cubic La3MgO (#221) by r2SCAN+rVV10 => width of the hyperbolic range of photon energy 0.00 eV, chroma C* 6, lightness L* 85.6, redness a* -2, yellowness b* 5, least plasma energy over polarisations 4.47 eV